First-principles data

r2SCAN gives the (001) surface plane of SrCuSn2 (Cmcm) (thickness t = 4.5 Å) a surface energy σ of 0.75 J/m^2. PBEsol gives the (100) surface plane of TaMoSi (Pnma) (thickness t = 3.4 Å) a surface energy σ of 2.90 J/m^2. PET-MAD-S 1.6 (machine-learned potential) predicts that the (010) surface plane of BaSbAs (P21/m) (thickness t = 8.5 Å) has a surface energy σ of 0.39 J/m^2. PET-MAD-S 1.6 (machine-learned potential) predicts that the (11-20) surface of SrLaCu2As2 (P-3m1) (4.2 Å film) has a surface energy σ of 1.03 J/m^2. r2SCAN+rVV10 gives the (10-10) surface plane of V2ZnN (P63/mmc) (thickness t = 9.9 Å) a surface energy σ of 2.89 J/m^2. PBEsol gives the (0001) surface plane of La3Co3Bi (P63/m) (thickness t = 4.2 Å) a surface energy σ of 0.93 J/m^2. PBEsol gives the (100) surface of HfTaSi (P4/nmm) (11.3 Å film) a surface energy σ of 2.67 J/m^2. vdW-DF3-opt2 gives the (110) surface plane of Ti2FePtSb2 (I-42d) (thickness t = 6.4 Å) (remark: doubtful: it includes the strain energy of another functional's geometry) a surface energy σ of 1.78 J/m^2. MACE-MPA-0 (machine-learned potential) gives the (100) surface plane of CsO3 (P21/c) (thickness t = 11.6 Å) a surface energy σ of 0.10 J/m^2. HSE06 gives the (0001) surface of Fr3As (P63/mmc) (17.0 Å film) (remark: doubtful: it includes the strain energy of another functional's geometry) a surface energy σ of 0.13 J/m^2. PET-MAD-S 1.6 (machine-learned potential) predicts that the (110) surface plane of NbPd (P4/mmm) (thickness t = 7.9 Å) has a surface energy σ of 2.54 J/m^2. PBEsol gives the (100) surface plane of RuCo2Ni2 (C2/m) (thickness t = 10.8 Å) a surface energy σ of 2.78 J/m^2.